{"compound": "Nb₄Ga₂C", "space_group": "#227", "method": "r²SCAN", "modulus of rigidity [GPa]": 110, "Young's modulus (Y) [GPa]": 280}
{"compound": "Y6Co13Cu5", "space_group": "R-3m", "method": "PBEsol", "modulus of rigidity [GPa]": 47, "Young's modulus (Y) [GPa]": 128}
{"compound": "Ca3Cu8O11", "space_group": "P2/m", "method": "r2SCAN+U", "modulus of rigidity [GPa]": 49, "Young's modulus (Y) [GPa]": 128}
{"compound": "Zn₃PoO₆", "space_group": "#146", "method": "r²SCAN", "modulus of rigidity [GPa]": 48, "Young's modulus (Y) [GPa]": 131}
{"compound": "CrTiN", "space_group": "#129", "method": "r²SCAN", "modulus of rigidity [GPa]": 158, "Young's modulus (Y) [GPa]": 371}
{"compound": "spinel manganese ferrite", "method": "r2SCAN+U+rVV10", "modulus of rigidity [GPa]": 64, "Young's modulus (Y) [GPa]": 171}
{"compound": "BiNi₂ScO₆", "space_group": "#26", "method": "r2SCAN+U", "modulus of rigidity [GPa]": 53, "Young's modulus (Y) [GPa]": 145}
{"compound": "Bi₄O₇", "space_group": "#63", "method": "r²SCAN", "modulus of rigidity [GPa]": 59, "Young's modulus (Y) [GPa]": 152}
{"compound": "BaIn₂Te₂Se₂", "space_group": "#66", "method": "r2SCAN+rVV10", "modulus of rigidity [GPa]": 16, "Young's modulus (Y) [GPa]": 40}
{"compound": "Zr₄MnRuO", "space_group": "#216", "method": "r²SCAN", "modulus of rigidity [GPa]": 73, "Young's modulus (Y) [GPa]": 186}
{"compound": "FePd₂Be₃", "space_group": "#123", "method": "LDA", "modulus of rigidity [GPa]": 107, "Young's modulus (Y) [GPa]": 274}
{"compound": "FeCN3H6S2", "space_group": "P21/c", "method": "r2SCAN+rVV10", "modulus of rigidity [GPa]": 8, "Young's modulus (Y) [GPa]": 20}
{"compound": "Li11Ni13O32", "space_group": "R32", "method": "r²SCAN", "modulus of rigidity [GPa]": 63, "Young's modulus (Y) [GPa]": 163}
{"compound": "RbCr₈O₁₆", "space_group": "#85", "method": "r²SCAN", "modulus of rigidity [GPa]": 64, "Young's modulus (Y) [GPa]": 168}
{"compound": "NiPtTaTe₂", "space_group": "#62", "method": "r2SCAN+rVV10", "modulus of rigidity [GPa]": 26, "Young's modulus (Y) [GPa]": 67}
{"compound": "Fe₇(BF₄)₂F₁₈", "space_group": "#2", "method": "r2SCAN+U", "modulus of rigidity [GPa]": 38, "Young's modulus (Y) [GPa]": 76}